Calculated properties

Task: estimate the PBEsol+DMFT result for InNiCoSb (space group Pmn2₁).
Answer: calculated bandgap 0.0 eV

Q: What does MACE-MPA-0+D3(BJ) (machine-learned potential) give for Bi₂CuLiO₂S₂ (space group P4̄m2)?
A: The G_VRH is 34.40 GPa, the aggregate Young's modulus Y (VRH) is 89.86 GPa, the elastic stiffness constant C11 is 147.8 GPa, the elastic stiffness constant C12 is 64.03 GPa, the elastic stiffness constant C13 is 56.27 GPa and the elastic stiffness constant C33 is 81.94 GPa.

Task: estimate the HSE06 result for ZnNa₂GeTe₄ (space group I4̄).
Answer: density ρ 4.227 g/cm3, mean NN distance 2.733 angstrom, lattice constant a 7.148 angstrom, unit-cell parameter c 10.68 angstrom and ⟨d⟩ from the Ge site to its 4 NNs 2.588 angstrom

Q: What does vdW-DF2 give for Cu2AuGaSe4 (space group I-42m) (+1% biaxial strain in the (100) plane) (remark: doubtful: the average over energy may be far from the value at the Fermi level itself, and can even change the other way)?
A: The mean density of states in a window of roughly ±0.2 eV centred on EF is 0.622 states/eV per atom.